ScRhSi3 in Cmmm
functional: HSE12s
electronic DOS in a window of about ±0.4 eV centered on the Fermi energy: 0.325 states/eV per atom

Ti4O5 in I4/m, (001) surface, 4.1 Å film
functional: r²SCAN
mean nearest-neighbour (NN) spacing: 2.040 Å
extent of the slab's atomic coordinates along the surface normal: 2.483 Å
separation of the closest pair of atoms: 2.029 Å

Mg3Cd4Se2Te5 in P1, Hg atom occupying a Cd lattice site (HgCd) (site 1 of 4), 1 in 8
functional: HSE
calculated widest band gap in the vicinity of the Fermi level: 1.881 eV
calculated E_LUMO − E_HOMO: 1.881 eV

WPd2Ag in P4/mmm
functional: GGA-PBEsol
electronic DOS in a window of about ±0.2 eV centered on the Fermi energy: 0.456 states/eV per atom
avg. Fermi velocity vF: 5.745 10⁵ m/s

FePt3Ni3 in R3m
functional: r²SCAN
volume: 13.2 Å3/atom

RbLi2YCl6 in R-3, neutral Cl interstitial (Cl_{i}), 40-atom cell
functional: HSE
calculated widest band gap in the vicinity of the Fermi level: 4.123 eV
calculated E_LUMO − E_HOMO: 2.303 eV
total spin magnetic moment of the cell: 1 μB
maximum local spin moment: 0.479 μB

Li2Ba2ZrS5 (010) in C2/m, 6.0 Å film
functional: r²SCAN
surface formation energy: 0.79 J/m²

RhPt2Ge4 in C2/m, (010) surface, 8.4 Å film
functional: GGA-PBEsol
work function φ: 4.56 eV

Ir2PdSi2 (100) in P4/mbm, 14.0 Å film
functional: HSEsol+SOC
calculated bandgap energy: 0.00 eV

B2 Mo0.5W0.5
functional: GGA-PBEsol
polycrystalline transverse sound velocity: 3.077 km/s
elastic-constant Debye temperature TD: 410.1 K

SnSi6CGe6 in Cm, Bi atom occupying a Ge lattice site (BiGe) (site 6 of 6), 1 in 18
functional: HSE
electronic DOS in a window of about ±0.4 eV centered on the Fermi energy: 0.054 states/eV per atom

ordered Ba0.5Sr0.5Al2O4 in P-31m, neutral Cu interstitial (Cu_{i}), 42-atom cell
functional: HSE
calculated widest band gap in the vicinity of the Fermi level: 4.314 eV
calculated E_LUMO − E_HOMO: 0.000 eV